{"formula": "monoclinic zirconium(IV) oxide", "case": "zirconium–oxygen divacancy, charge -1, spin 1/2, on the O site with 3 Zr at a mean 2.09 Å, about C1 symmetry, nucleus: Zr with 7 O at 2.06 to 2.26 Å, 2.22 Å from the atom with the most spin", "xc": "HSE06 hybrid DFT", "remark": "this charge is never the stable one; the isotropic part is numerically unsure by about 3 MHz; the isotropic part lacks core polarization", "isotropic hyperfine parameter a for zirconium-91 [MHz]": 12.2}
{"formula": "ordered Hf0.5Zr0.5O2", "sg": "Pc", "case": "F incorporated on the O sublattice, polar orthorhombic phase, Hf and Zr in alternate (001) planes, charge 0, spin 1/2, on the O site with 1 Hf and 2 Zr at a mean 2.11 Å, about C1 symmetry, nucleus: Zr with 7 O at 2.07 to 2.22 Å, 3.33 Å from the atom with the most spin", "xc": "r2SCAN on HSE06 geometries", "remark": "hardly checked against measurements for such a metal; much of the isotropic part may be the PAW potential's error; the isotropic part is numerically unsure by about 3 MHz; the orbital term is left out, and may be large; the isotropic part lacks core polarization; in a test radical the isotropic part was over 25% off the all-electron value", "isotropic hyperfine parameter a for zirconium-91 [MHz]": 20.3}